Calculated properties

At the HSE06 hybrid DFT level, MgCdHg2Se4 [P3m1] (P3m1 order with 30% unlike pairs) shows an energy relative to the P3m1 ordering with 20% unlike pairs of 1.530 meV atom⁻¹.